Relaxed structures from a DFT study of Gd on Y's site in YAl3N4 (Cm)

They can include metastable forms and reference structures, such as a clean host or a free molecule. Learned potentials proposed many of the starting structures, and made any amorphous part.

A periodic cell (Al27GdN36Y8), relaxed in r2SCAN with forces of up to 0.12 eV/Å left:
72
Lattice="0 -9.8123 0 9.1326 0 5.0285 -8.6343 -4.9061 5.0669" pbc="T T T"
N 0.148 -4.906 1.344
N 0.153 -8.158 1.357
N 0.153 -1.654 1.357
Al 1.86 -8.171 2.085
Al 1.855 -4.904 2.08
Al 1.86 -1.636 2.086
Al -1.335 -8.175 2.454
Al -1.335 -4.908 2.452
Al -1.336 -1.641 2.455
N -1.209 -9.814 3.433
N 4.706 -8.177 3.418
N -1.209 -6.542 3.438
N 4.714 -4.908 3.423
N -1.21 -3.275 3.438
N 4.707 -1.64 3.419
N 1.286 -4.902 3.95
N -4.633 -9.81 3.964
N 1.288 -8.172 3.955
N -4.633 -6.539 3.963
N -4.632 -3.267 3.962
N 1.287 -1.631 3.955
Al -5.518 -11.446 4.478
Al 0.402 -9.808 4.465
Al -5.518 -8.175 4.479
Al 6.317 -8.171 4.45
Al 0.402 -6.538 4.467
Al -5.515 -4.903 4.477
Al 6.325 -4.902 4.454
Al 0.402 -3.267 4.467
Al 6.316 -1.634 4.452
Y -2.702 -9.814 5.048
Y 3.218 -8.176 5.035
Y -2.705 -6.542 5.046
Y 3.219 -4.904 5.033
Y -2.705 -3.268 5.047
Y 3.218 -1.637 5.035
Y -8.625 -8.183 5.062
N -2.562 -11.447 6.398
N 3.36 -9.812 6.386
N -2.562 -8.178 6.396
N 3.362 -6.543 6.38
N -2.567 -4.906 6.39
N 3.361 -3.269 6.381
N -5.814 -11.444 6.521
N 0.108 -9.809 6.51
N -5.814 -8.177 6.521
N 6.028 -8.175 6.495
N 0.106 -6.538 6.511
N -5.819 -4.904 6.522
N 6.029 -4.905 6.496
N 0.106 -3.268 6.511
N 6.029 -1.634 6.495
Al -0.857 -11.444 7.137
Al 5.066 -9.811 7.124
Al -0.858 -8.175 7.136
Al 5.065 -6.541 7.123
Al -0.862 -4.905 7.13
Al 5.065 -3.27 7.121
Al -4.046 -11.447 7.503
Al 1.877 -9.815 7.493
Al -4.046 -8.181 7.503
Al 1.88 -6.545 7.49
Al -4.043 -4.909 7.505
Al 1.879 -3.273 7.489
N 2.003 -11.452 8.476
N 2.004 -8.179 8.476
N 2.02 -4.909 8.463
N -1.427 -11.445 9.005
N -1.425 -8.171 9.005
N -1.451 -4.902 8.993
Y 0.507 -11.445 10.087
Gd 0.502 -4.906 10.088

A periodic cell (Al27GdN36Y8, charge +2), relaxed in r2SCAN with forces of up to 0.27 eV/Å left:
72
Lattice="0 -9.8123 0 9.1326 0 5.0285 -8.6343 -4.9061 5.0669" pbc="T T T"
Y 0.079 -2.987 0.15
N 0.928 -1.193 1.091
N 2.137 -0.128 1.202
N -0.002 -7.958 1.276
N 0.18 -4.725 1.368
Al 1.654 -8.143 2.05
Al 1.871 -4.939 2.115
Al 2.186 -1.796 2.255
Al -1.332 -4.876 2.446
Al -1.387 -8.081 2.462
Al -1.511 -11.366 2.559
N -1.201 -9.772 3.397
N -1.182 -3.173 3.374
N 4.717 -1.705 3.439
N 4.758 -8.188 3.477
N -1.272 -6.474 3.491
N 4.746 -4.976 3.458
N 1.212 -8.189 3.908
N 7.015 -0.043 3.897
N -4.621 -9.852 3.99
N -4.739 -6.577 3.969
N 1.272 -4.928 3.967
N -4.684 -3.362 3.998
N 1.358 -1.666 3.958
Al 0.412 -9.839 4.446
Al -5.689 -4.973 4.371
Al -5.528 -11.504 4.485
Al -5.546 -8.242 4.499
Al 0.361 -6.553 4.478
Al 6.347 -4.931 4.484
Al 0.427 -3.27 4.452
Al 6.325 -1.771 4.536
Al 6.3 -8.067 4.581
Y 3.152 -8.193 4.979
Y 3.209 -4.941 5.043
Y -2.718 -3.33 5.032
Y 3.259 -11.441 5.11
Y -2.678 -9.833 5.084
Y -2.81 -6.591 5.08
N -2.583 -11.514 6.38
N 3.345 -9.771 6.399
N -2.51 -8.214 6.436
N 3.34 -6.595 6.37
N -2.439 -4.95 6.351
N 3.381 -3.3 6.382
N -5.853 -11.515 6.535
N 0.102 -9.86 6.487
N 6.005 -8.165 6.544
N 0.142 -6.614 6.495
N 6.028 -4.928 6.517
N 0.118 -3.278 6.459
N 6.02 -1.645 6.511
N -5.699 -8.283 6.573
Al -0.716 -4.959 7.019
Al -0.871 -11.49 7.123
Al 5.019 -6.555 7.143
Al 5.024 -9.767 7.158
Al -0.809 -8.218 7.165
Al 5.042 -3.346 7.157
Al 1.863 -3.27 7.434
Al -4.054 -11.503 7.506
Al 1.853 -9.84 7.491
Al -3.972 -8.278 7.54
Al 1.859 -6.613 7.474
Al -3.278 -4.929 7.936
N 1.87 -4.923 8.342
N 2.013 -11.492 8.449
N 1.924 -8.248 8.549
N -1.397 -11.464 9.011
N -1.343 -8.21 9.08
Gd 0.38 -14.48 9.967
Y 0.531 -11.222 10.039

A periodic cell (Al27GdN36Y8, charge +1, atomic moments summing to 0.6 μB), relaxed in r2SCAN with forces of up to 0.21 eV/Å left:
72
Lattice="0 -9.8123 0 9.1326 0 5.0285 -8.6343 -4.9061 5.0669" pbc="T T T"
Y 0.108 -2.961 0.247
N 1.267 -1.193 0.995
N 0.013 -7.991 1.282
N 0.176 -4.767 1.365
Al 1.693 -8.154 2.032
Al 1.872 -4.95 2.108
Al 2.35 -1.783 2.294
Al -1.597 -11.389 2.402
Al -1.34 -4.88 2.445
Al -1.388 -8.099 2.456
N -1.203 -9.819 3.339
N -1.195 -3.162 3.34
N 4.687 -1.712 3.417
N 4.75 -8.187 3.475
N -1.291 -6.49 3.49
N 4.764 -4.989 3.473
N 1.202 -8.191 3.893
N 6.997 -0.033 3.891
N -4.634 -9.831 3.999
N -4.743 -6.566 3.961
N 1.252 -4.933 3.958
N -4.681 -3.343 3.991
N 7.302 -3.312 4.022
N 1.411 -1.668 3.956
Al 0.419 -9.864 4.401
Al -5.685 -4.951 4.393
Al 0.425 -3.25 4.42
Al -5.53 -11.491 4.476
Al -5.565 -8.219 4.512
Al 0.345 -6.556 4.478
Al 6.358 -4.928 4.501
Al 6.303 -8.081 4.569
Al 6.367 -1.762 4.59
Y -2.664 -9.829 5.047
Gd 8.99 -9.709 5.036
Y 3.135 -8.172 4.972
Y 3.192 -4.94 5.027
Y -2.707 -3.328 5.011
Y -2.828 -6.587 5.092
Y 3.301 -11.44 5.172
N -6.287 -4.966 6.272
N -2.435 -4.94 6.348
N -2.593 -11.503 6.363
N 3.293 -9.723 6.403
N -2.495 -8.224 6.427
N 3.319 -6.578 6.374
N 0.095 -3.265 6.446
N 3.316 -3.341 6.393
N -5.847 -11.507 6.534
N 5.804 -11.457 6.521
N 0.088 -9.86 6.475
N 5.992 -8.166 6.541
N 0.135 -6.604 6.499
N 6.012 -4.922 6.525
N -5.654 -8.33 6.591
Al -0.718 -4.944 7.049
Al -0.884 -11.48 7.116
Al 5.005 -6.55 7.14
Al 4.966 -9.752 7.167
Al -0.803 -8.216 7.18
Al 4.981 -3.347 7.162
Al -4.049 -11.502 7.503
Al 1.817 -9.809 7.5
Al -3.941 -8.306 7.545
Al 1.848 -6.594 7.5
Al 1.814 -3.275 7.454
Al -3.297 -4.934 7.924
N 2.012 -11.471 8.436
N 1.828 -4.906 8.389
N 1.901 -8.225 8.562
N -1.404 -11.465 9.008
Y 0.53 -11.253 10.032

A periodic cell (Al54GdN72Y17), relaxed in r2SCAN:
144
Lattice="-6.4205 -3.2708 -10.0826 -5.9223 -11.4476 0.0128 -11.8446 6.5415 0.0256" pbc="T T T"
Y -18.254 -6.542 -10.056
Y -12.337 -4.906 -10.068
Y -12.338 -1.635 -10.068
N -12.187 -13.067 -8.708
N -12.191 -9.811 -8.723
N -18.112 -8.178 -8.708
N -12.191 -6.541 -8.722
N -18.111 -4.907 -8.708
N -12.189 -3.271 -8.721
N -18.113 -1.638 -8.708
N -12.189 0 -8.721
N -18.109 1.618 -8.695
N -15.444 -9.813 -8.602
N -21.368 -8.178 -8.588
N -9.522 -8.177 -8.614
N -15.444 -6.542 -8.601
N -21.364 -4.905 -8.587
N -9.521 -4.907 -8.615
N -15.443 -3.272 -8.601
N -9.521 -1.635 -8.614
N -15.441 -0.002 -8.6
Al -10.485 -9.812 -7.985
Al -16.406 -8.177 -7.971
Al -22.325 -6.538 -7.954
Al -10.485 -6.542 -7.984
Al -16.406 -4.906 -7.971
Al -10.483 -3.271 -7.984
Al -16.406 -1.637 -7.971
Al -10.484 0 -7.984
Al -16.402 1.631 -7.966
Al -13.675 -9.811 -7.616
Al -19.597 -8.177 -7.603
Al -13.676 -6.541 -7.616
Al -19.596 -4.905 -7.602
Al -7.754 -4.91 -7.624
Al -13.674 -3.27 -7.614
Al -19.598 -1.636 -7.601
Al -7.754 -1.631 -7.623
Al -13.673 0 -7.615
N -13.555 -11.444 -6.626
N -13.553 -8.176 -6.632
N -19.475 -6.542 -6.618
N -7.632 -6.544 -6.638
N -13.552 -4.906 -6.63
N -19.473 -3.271 -6.616
N -7.629 -3.271 -6.644
N -13.55 -1.635 -6.63
N -13.553 1.635 -6.63
N -11.053 -9.812 -6.117
N -16.973 -8.177 -6.103
N -11.052 -6.542 -6.116
N -16.973 -4.907 -6.102
N -11.049 -3.271 -6.115
N -16.973 -1.636 -6.102
N -5.128 -1.635 -6.124
N -11.051 0.001 -6.115
N -16.971 1.634 -6.097
Al -11.94 -11.448 -5.6
Al -11.94 -8.177 -5.605
Al -17.862 -6.542 -5.59
Al -11.939 -4.906 -5.603
Al -17.861 -3.271 -5.589
Al -6.016 -3.272 -5.615
Al -11.938 -1.636 -5.603
Al -17.861 -0.001 -5.587
Al -11.939 1.636 -5.603
Y -9.125 -9.811 -5.032
Y -15.045 -8.179 -5.017
Y -20.967 -6.544 -5.003
Y -9.126 -6.542 -5.026
Y -15.045 -4.906 -5.015
Y -9.122 -3.271 -5.028
Y -15.044 -1.633 -5.017
Y -9.126 0 -5.025
Y -15.043 1.635 -5.013
N -8.987 -11.447 -3.686
N -8.981 -8.178 -3.679
N -14.9 -6.544 -3.671
N -8.981 -4.906 -3.68
N -14.9 -3.268 -3.671
N -8.98 -1.637 -3.679
N -14.902 0 -3.665
N -8.981 1.636 -3.679
N -14.904 3.271 -3.665
N -12.235 -8.177 -3.562
N -6.312 -6.543 -3.57
N -12.234 -4.906 -3.56
N -6.314 -3.272 -3.573
N -12.232 -1.635 -3.56
N -6.314 0 -3.572
N -12.234 1.636 -3.559
N -18.159 -6.541 -3.546
N -18.157 -3.271 -3.546
Al -7.276 -8.178 -2.943
Al -13.196 -6.543 -2.932
Al -19.127 -4.906 -2.923
Al -7.276 -4.907 -2.943
Al -13.195 -3.269 -2.93
Al -7.274 -1.636 -2.942
Al -13.196 0 -2.929
Al -7.275 1.636 -2.942
Al -13.198 3.271 -2.929
Al -10.468 -8.176 -2.576
Al -16.385 -6.541 -2.565
Al -10.466 -4.905 -2.574
Al -16.384 -3.269 -2.564
Al -4.546 -3.272 -2.588
Al -10.465 -1.635 -2.574
Al -16.387 0 -2.56
Al -4.545 0.001 -2.587
Al -10.465 1.637 -2.573
N -10.351 -9.809 -1.59
N -10.342 -6.541 -1.59
N -16.249 -4.906 -1.588
N -4.42 -4.906 -1.601
N -10.342 -3.27 -1.588
N -16.263 -1.636 -1.575
N -4.428 -1.637 -1.604
N -10.343 0.001 -1.589
N -10.343 3.274 -1.588
N -7.843 -8.179 -1.074
N -13.76 -6.544 -1.062
N -7.842 -4.907 -1.074
N -13.76 -3.27 -1.061
N -7.843 -1.636 -1.074
N -13.763 0 -1.061
N -1.945 0 -1.099
N -7.843 1.635 -1.074
N -13.765 3.272 -1.06
Al -8.738 -9.811 -0.564
Al -8.73 -6.542 -0.563
Al -14.646 -4.907 -0.552
Al -8.73 -3.272 -0.562
Al -2.816 -1.638 -0.578
Al -8.73 0 -0.561
Al -8.729 3.271 -0.561
Al -14.649 -1.636 -0.548
Al -14.652 1.635 -0.548
Y -5.914 -8.175 0.012
Y -11.834 -6.542 0.026
Gd -17.765 -4.906 0.037
Y -5.914 -4.905 0.012
Y -11.836 -0.001 0.026
Y -11.837 3.266 0.026

A periodic cell (Al27GdN36Y8, charge +2), relaxed in HSE06 with forces of up to 0.24 eV/Å left:
72
Lattice="0 -9.8123 0 9.1326 0 5.0285 -8.6343 -4.9061 5.0669" pbc="T T T"
Y 0.083 -2.996 0.141
N 0.927 -1.199 1.081
N 2.125 -0.139 1.195
N -0.008 -7.952 1.281
N 0.178 -4.719 1.369
Al 1.651 -8.144 2.045
Al 1.871 -4.939 2.115
Al 2.174 -1.802 2.252
Al -1.331 -4.878 2.449
Al -1.389 -8.087 2.467
Al -1.523 -11.374 2.561
N -1.207 -9.785 3.402
N -1.19 -3.174 3.381
N 4.718 -1.704 3.445
N 4.758 -8.187 3.482
N -1.274 -6.478 3.494
N 4.745 -4.973 3.463
N 1.22 -8.192 3.906
N 6.998 -0.041 3.889
N -4.616 -9.853 3.993
N -4.732 -6.577 3.974
N 1.276 -4.926 3.968
N -4.677 -3.364 4.001
N 1.358 -1.664 3.959
Al 0.41 -9.837 4.446
Al -5.69 -4.976 4.37
Al -5.527 -11.506 4.481
Al -5.546 -8.241 4.494
Al 0.364 -6.553 4.473
Al 6.346 -4.925 4.49
Al 0.426 -3.269 4.451
Al 6.323 -1.773 4.539
Al 6.298 -8.058 4.587
Y 3.159 -8.194 4.98
Y 3.213 -4.938 5.045
Y -2.714 -3.331 5.033
Y 3.259 -11.441 5.103
Y -2.677 -9.833 5.088
Y -2.801 -6.589 5.079
N -2.584 -11.515 6.376
N 3.345 -9.773 6.394
N -2.509 -8.21 6.431
N 3.34 -6.597 6.364
N -2.438 -4.949 6.35
N 3.384 -3.295 6.375
N -5.851 -11.516 6.535
N 0.101 -9.858 6.489
N 6.003 -8.162 6.549
N 0.146 -6.614 6.493
N 6.027 -4.928 6.523
N 0.119 -3.276 6.459
N 6.022 -1.646 6.514
N -5.695 -8.282 6.575
Al -0.71 -4.959 7.011
Al -0.871 -11.488 7.124
Al 5.018 -6.554 7.145
Al 5.023 -9.765 7.159
Al -0.808 -8.216 7.167
Al 5.041 -3.348 7.159
Al 1.869 -3.269 7.432
Al -4.048 -11.5 7.511
Al 1.857 -9.841 7.492
Al -3.966 -8.276 7.543
Al 1.863 -6.613 7.473
Al -3.288 -4.928 7.928
N 1.879 -4.922 8.334
N 2.01 -11.493 8.453
N 1.925 -8.249 8.549
N -1.395 -11.457 9.014
N -1.338 -8.207 9.083
Gd 0.37 -14.48 9.956
Y 0.53 -11.219 10.046

A periodic cell (Al27GdN36Y8), relaxed in HSE06 with forces of up to 0.24 eV/Å left:
72
Lattice="0 -9.8123 0 9.1326 0 5.0285 -8.6343 -4.9061 5.0669" pbc="T T T"
N 0.147 -4.905 1.335
N 0.152 -8.157 1.356
N 0.152 -1.656 1.356
Al 1.86 -8.17 2.088
Al 1.852 -4.905 2.081
Al 1.861 -1.638 2.088
Al -1.332 -8.173 2.459
Al -1.329 -4.907 2.452
Al -1.331 -1.641 2.458
N -1.21 -9.813 3.439
N 4.701 -8.175 3.421
N -1.214 -6.539 3.444
N 4.708 -4.906 3.426
N -1.214 -3.275 3.444
N 4.701 -1.638 3.422
N -4.627 -9.809 3.966
N 1.292 -8.174 3.959
N -4.627 -6.542 3.963
N 1.293 -4.903 3.954
N -4.628 -3.265 3.964
N 1.293 -1.634 3.959
Al 6.312 -8.171 4.447
Al 6.314 -1.638 4.447
Al -5.52 -11.444 4.474
Al 0.404 -9.811 4.467
Al -5.52 -8.176 4.475
Al 0.402 -6.538 4.465
Al -5.514 -4.905 4.47
Al 6.321 -4.906 4.452
Al 0.401 -3.27 4.465
Y 3.219 -11.437 5.038
Y 3.219 -8.185 5.038
Y 3.22 -4.91 5.037
Y -8.625 -11.447 5.063
Y -2.7 -9.809 5.051
Y -2.705 -6.547 5.051
Y -2.705 -3.269 5.052
N -2.565 -11.446 6.391
N 3.361 -9.812 6.381
N -2.564 -8.179 6.393
N 3.362 -6.545 6.373
N -2.573 -4.908 6.385
N 3.363 -3.268 6.371
N -5.814 -11.443 6.52
N 0.104 -9.811 6.513
N -5.815 -8.179 6.52
N 6.032 -8.175 6.495
N 0.104 -6.538 6.511
N -5.822 -4.904 6.518
N 6.03 -4.904 6.497
N 0.105 -3.271 6.511
N 6.032 -1.634 6.495
Al -0.86 -11.448 7.136
Al 5.067 -9.811 7.122
Al -0.859 -8.175 7.138
Al 5.066 -6.54 7.12
Al -0.868 -4.905 7.128
Al 5.065 -3.268 7.122
Al -4.044 -11.446 7.503
Al 1.881 -9.812 7.491
Al -4.044 -8.179 7.503
Al 1.884 -6.544 7.486
Al -4.046 -4.907 7.505
Al 1.885 -3.268 7.485
N 1.998 -11.448 8.479
N 1.999 -8.177 8.479
N 2.021 -4.906 8.458
N -1.421 -11.446 9.009
N -1.422 -8.176 9.009
N -1.458 -4.904 8.99
Y 0.508 -8.172 10.088
Gd 0.499 -4.908 10.088

A periodic cell (Al27GdN36Y8, charge +1, net moment 1 μB), relaxed in HSE06:
72
Lattice="0 -9.8123 0 9.1326 0 5.0285 -8.6343 -4.9061 5.0669" pbc="T T T"
Y -0.015 -6.537 0.015
Y -0.015 -3.272 0.015
N 0.135 -8.204 1.334
N 0.145 -4.905 1.348
N 0.137 -1.608 1.334
Al 1.85 -8.168 2.09
Al 1.854 -4.904 2.091
Al 1.851 -1.64 2.09
Al -1.347 -8.194 2.448
Al -1.346 -1.619 2.446
Al -1.337 -4.906 2.456
N -1.216 -9.813 3.45
N 4.714 -8.187 3.422
N -1.209 -6.551 3.427
N 4.683 -4.907 3.443
N -1.21 -3.262 3.426
N 4.715 -1.626 3.423
N -4.652 -9.809 3.969
N 1.303 -8.177 3.958
N -4.613 -6.545 3.981
N 1.299 -4.903 3.965
N -4.612 -3.261 3.982
N 1.304 -1.629 3.957
Al 0.404 -6.543 4.448
Al 0.404 -3.264 4.447
Al -5.528 -11.445 4.49
Al 0.4 -9.81 4.472
Al -5.528 -8.175 4.49
Al 6.333 -8.182 4.454
Al -5.422 -4.903 4.507
Al 6.306 -4.904 4.458
Al 6.334 -1.625 4.455
Y -2.721 -9.812 5.049
Y 3.234 -8.176 5.032
Gd -8.501 -4.907 5.012
Y 3.234 -1.636 5.032
Y -2.677 -13.068 5.058
Y -2.678 -6.556 5.057
Y 3.213 -4.906 5.066
N -2.577 -11.437 6.4
N 3.334 -9.812 6.377
N -2.577 -8.187 6.399
N 3.348 -6.552 6.404
N -2.568 -4.906 6.384
N 3.348 -3.26 6.405
N -5.829 -11.449 6.526
N 0.098 -9.81 6.519
N -5.828 -8.172 6.527
N 6.01 -8.178 6.499
N 0.089 -6.55 6.51
N -5.836 -4.904 6.492
N 6.007 -4.904 6.507
N 0.088 -3.258 6.51
N 6.01 -1.629 6.499
Al -0.88 -11.429 7.149
Al 5.042 -9.81 7.129
Al -0.88 -8.191 7.149
Al 5.075 -6.546 7.14
Al -0.874 -4.904 7.134
Al 5.076 -3.262 7.141
Al 1.832 -12.998 7.439
Al 1.833 -6.627 7.439
Al -4.052 -11.447 7.511
Al 1.861 -9.813 7.497
Al -4.051 -8.178 7.511
Al -4.039 -4.907 7.499
N 2.121 -4.907 8.323
N 1.978 -11.449 8.499
N 1.979 -8.177 8.498
N -1.433 -11.44 9.018
N -1.433 -8.179 9.019
N -1.379 -4.902 9.02

A periodic cell (Al27GdN36Y8, charge +1, net moment 1 μB), relaxed in HSE06 with forces of up to 0.19 eV/Å left:
72
Lattice="0 -9.8123 0 9.1326 0 5.0285 -8.6343 -4.9061 5.0669" pbc="T T T"
Y 0.116 -2.959 0.236
N 1.27 -1.202 0.986
N 0.007 -7.988 1.287
N 0.177 -4.758 1.364
Al 1.691 -8.155 2.028
Al 1.874 -4.954 2.109
Al 2.341 -1.79 2.292
Al -1.597 -11.396 2.397
Al -1.338 -4.879 2.446
Al -1.391 -8.102 2.464
N -1.211 -9.829 3.345
N -1.202 -3.163 3.347
N 4.684 -1.714 3.419
N 4.749 -8.187 3.478
N -1.292 -6.49 3.494
N 4.763 -4.988 3.481
N 1.208 -8.195 3.893
N 6.981 -0.029 3.884
N -4.628 -9.829 4
N -4.737 -6.564 3.966
N 1.257 -4.931 3.96
N -4.678 -3.344 3.994
N 7.307 -3.305 4.029
N 1.412 -1.665 3.958
Al 0.415 -9.862 4.4
Al -5.694 -4.953 4.392
Al 0.425 -3.25 4.419
Al -5.529 -11.49 4.474
Al -5.566 -8.217 4.51
Al 0.347 -6.556 4.475
Al 6.359 -4.921 4.504
Al 6.301 -8.071 4.572
Al 6.359 -1.761 4.586
Gd 8.976 -9.712 5.03
Y 3.141 -8.174 4.973
Y 3.194 -4.94 5.03
Y -2.706 -3.326 5.012
Y -2.662 -9.831 5.052
Y -2.817 -6.584 5.091
Y 3.304 -11.441 5.164
N -6.297 -4.975 6.266
N -2.437 -4.938 6.345
N -2.594 -11.503 6.359
N 3.295 -9.726 6.396
N -2.495 -8.222 6.42
N 3.319 -6.581 6.371
N 0.096 -3.263 6.447
N 3.318 -3.336 6.387
N -5.844 -11.51 6.535
N 5.808 -11.459 6.521
N 0.087 -9.858 6.479
N 5.992 -8.164 6.543
N 0.138 -6.603 6.498
N 6.011 -4.922 6.528
N -5.652 -8.331 6.595
Al -0.717 -4.944 7.042
Al -0.884 -11.478 7.116
Al 5.004 -6.549 7.143
Al 4.967 -9.752 7.166
Al -0.804 -8.212 7.182
Al 4.98 -3.348 7.165
Al -4.043 -11.5 7.507
Al 1.823 -9.812 7.498
Al -3.936 -8.31 7.546
Al 1.85 -6.595 7.503
Al 1.818 -3.275 7.453
Al -3.305 -4.935 7.918
N 2.009 -11.472 8.442
N 1.826 -4.906 8.384
N 1.902 -8.23 8.561
N -1.399 -11.457 9.011
Y 0.531 -11.255 10.041

A periodic cell (Al27GdN36Y8, charge +2), relaxed in DD-RSH-CAM with forces of up to 0.15 eV/Å left:
72
Lattice="0 -9.8123 0 9.1326 0 5.0285 -8.6343 -4.9061 5.0669" pbc="T T T"
Y 0.088 -3.007 0.13
N 0.929 -1.204 1.06
N 2.115 -0.146 1.182
N -0.01 -7.953 1.283
N 0.176 -4.717 1.371
Al 1.643 -8.146 2.047
Al 1.867 -4.936 2.118
Al 2.15 -1.805 2.242
Al -1.39 -8.087 2.465
Al -1.331 -4.875 2.454
Al -1.542 -11.378 2.576
N -1.212 -9.787 3.406
N -1.196 -3.175 3.394
N 4.768 -8.185 3.488
N -1.272 -6.479 3.495
N 4.749 -4.968 3.465
N 4.735 -1.701 3.457
N 1.22 -8.196 3.906
N 6.998 -0.041 3.896
N -4.618 -9.853 3.993
N -4.727 -6.579 3.972
N 1.276 -4.928 3.97
N -4.68 -3.363 3.998
N 1.351 -1.668 3.952
Al 0.405 -9.838 4.439
Al -5.689 -4.98 4.362
Al 0.421 -3.272 4.45
Al -5.531 -11.507 4.478
Al -5.544 -8.239 4.487
Al 0.361 -6.555 4.468
Al 6.348 -4.923 4.488
Al 6.326 -1.776 4.544
Al 6.3 -8.055 4.59
Y 3.16 -8.199 4.978
Y 3.214 -4.937 5.043
Y -2.725 -3.329 5.042
Y 3.256 -11.445 5.093
Y -2.682 -9.831 5.091
Y -2.799 -6.583 5.08
N -2.581 -11.51 6.379
N 3.343 -9.781 6.389
N -2.512 -8.206 6.43
N 3.343 -6.6 6.356
N -2.434 -4.947 6.355
N 3.385 -3.293 6.368
N -5.854 -11.516 6.541
N 0.1 -9.857 6.491
N 0.146 -6.613 6.493
N 6.024 -4.929 6.527
N 0.122 -3.275 6.464
N 6.023 -1.648 6.52
N -5.697 -8.278 6.585
N 6.002 -8.163 6.553
Al -0.709 -4.957 7.003
Al -0.871 -11.486 7.127
Al 5.015 -6.557 7.143
Al 5.016 -9.765 7.16
Al -0.813 -8.215 7.164
Al 5.036 -3.35 7.158
Al 1.878 -3.268 7.43
Al -4.038 -11.499 7.518
Al 1.861 -9.841 7.493
Al -3.962 -8.268 7.547
Al 1.868 -6.611 7.465
Al -3.27 -4.928 7.939
N 1.892 -4.923 8.324
N 2.008 -11.494 8.457
N 1.932 -8.247 8.543
N -1.392 -11.456 9.02
N -1.336 -8.207 9.083
Gd 0.38 -14.474 9.946
Y 0.531 -11.213 10.051

A periodic cell (Al27GdN36Y8, charge +1, net moment 1 μB), relaxed in DD-RSH-CAM with forces of up to 0.12 eV/Å left:
72
Lattice="0 -9.8123 0 9.1326 0 5.0285 -8.6343 -4.9061 5.0669" pbc="T T T"
Y 0.12 -2.974 0.22
N 1.269 -1.209 0.966
N 0.005 -7.987 1.292
N 0.176 -4.756 1.366
Al 1.685 -8.155 2.029
Al 1.872 -4.951 2.112
Al 2.313 -1.796 2.28
Al -1.607 -11.399 2.414
Al -1.337 -4.876 2.449
Al -1.392 -8.1 2.462
N -1.215 -9.826 3.349
N -1.207 -3.167 3.36
N 4.702 -1.711 3.431
N 4.759 -8.185 3.484
N -1.288 -6.491 3.494
N 4.765 -4.983 3.483
N 1.211 -8.198 3.894
N 6.983 -0.028 3.888
N -4.631 -9.829 4
N -4.731 -6.565 3.966
N 1.258 -4.933 3.961
N -4.683 -3.344 3.992
N 7.308 -3.305 4.028
N 1.402 -1.668 3.95
Al 0.41 -9.861 4.394
Al -5.695 -4.957 4.388
Al 0.419 -3.254 4.419
Al -5.532 -11.491 4.469
Al -5.565 -8.214 4.502
Al 0.347 -6.558 4.468
Al 6.359 -4.92 4.501
Al 6.303 -8.068 4.575
Al 6.359 -1.763 4.59
Gd 8.986 -9.704 5.022
Y 3.146 -8.18 4.972
Y 3.196 -4.938 5.029
Y -2.717 -3.323 5.02
Y -2.667 -9.833 5.054
Y -2.811 -6.579 5.092
Y 3.298 -11.444 5.151
N -6.314 -4.981 6.251
N -2.434 -4.935 6.349
N -2.59 -11.501 6.363
N 3.296 -9.736 6.393
N -2.499 -8.219 6.418
N 3.321 -6.582 6.365
N 3.319 -3.332 6.382
N -5.847 -11.511 6.541
N 5.812 -11.46 6.529
N 0.086 -9.856 6.484
N 5.989 -8.164 6.547
N 0.138 -6.603 6.498
N 6.008 -4.921 6.532
N 0.098 -3.263 6.453
N -5.651 -8.327 6.605
Al -0.716 -4.943 7.033
Al -0.883 -11.476 7.119
Al 5.001 -6.55 7.144
Al 4.962 -9.755 7.168
Al -0.811 -8.213 7.179
Al 4.976 -3.346 7.165
Al -4.033 -11.497 7.514
Al 1.828 -9.813 7.499
Al 1.854 -6.592 7.495
Al 1.826 -3.274 7.452
Al -3.934 -8.301 7.551
Al -3.287 -4.934 7.928
N 2.007 -11.472 8.447
N 1.838 -4.907 8.375
N 1.91 -8.227 8.553
N -1.397 -11.456 9.016
Y 0.53 -11.253 10.045

A periodic cell (Al27GdN36Y8), relaxed in DD-RSH-CAM:
72
Lattice="0 -9.8123 0 9.1326 0 5.0285 -8.6343 -4.9061 5.0669" pbc="T T T"
N 0.145 -4.907 1.335
N 0.152 -8.151 1.355
N 0.152 -1.662 1.355
Al 1.857 -8.169 2.088
Al 1.849 -4.904 2.081
Al 1.856 -1.64 2.087
Al -1.328 -8.172 2.458
Al -1.326 -4.907 2.454
Al -1.328 -1.642 2.457
N -1.21 -9.813 3.438
N 4.703 -8.173 3.423
N -1.211 -6.539 3.446
N 4.713 -4.907 3.429
N -1.211 -3.274 3.446
N 4.703 -1.639 3.423
N -4.627 -9.81 3.966
N 1.293 -8.174 3.959
N -4.627 -6.542 3.964
N 1.292 -4.904 3.953
N -4.627 -3.265 3.964
N 1.293 -1.633 3.959
Al 6.313 -8.172 4.443
Al 6.324 -4.904 4.449
Al 6.312 -1.637 4.443
Al -5.519 -11.445 4.473
Al 0.401 -9.81 4.462
Al -5.52 -8.176 4.472
Al 0.401 -6.539 4.462
Al -5.512 -4.904 4.468
Al 0.401 -3.27 4.462
Y -2.702 -9.813 5.05
Y 3.218 -8.178 5.037
Y -2.705 -6.544 5.049
Y 3.219 -4.905 5.035
Y -2.705 -3.268 5.049
Y 3.218 -1.636 5.037
N -2.565 -11.446 6.391
N 3.358 -9.813 6.378
N -2.565 -8.179 6.39
N 3.361 -6.544 6.37
N -2.573 -4.906 6.38
N 3.361 -3.269 6.371
N -5.816 -11.443 6.525
N 0.105 -9.811 6.514
N -5.815 -8.178 6.524
N 6.028 -8.175 6.498
N 0.102 -6.539 6.515
N -5.82 -4.905 6.525
N 6.027 -4.905 6.5
N 0.103 -3.27 6.514
N 6.028 -1.634 6.498
Al -0.863 -11.446 7.137
Al 5.061 -9.811 7.123
Al -0.863 -8.176 7.136
Al 5.061 -6.541 7.121
Al -0.872 -4.905 7.128
Al 5.061 -3.269 7.121
Al -4.04 -11.445 7.504
Al 1.885 -9.812 7.494
Al -4.04 -8.181 7.504
Al 1.889 -6.543 7.488
Al -4.037 -4.907 7.506
Al 1.889 -3.27 7.488
N 2.002 -11.449 8.481
N 2.002 -8.176 8.481
N 2.027 -4.907 8.46
N -1.421 -11.446 9.009
N -1.421 -8.173 9.008
N -1.458 -4.904 8.989
Y 0.507 -11.443 10.089
Y 0.507 -8.181 10.089
Gd 0.501 -4.904 10.09
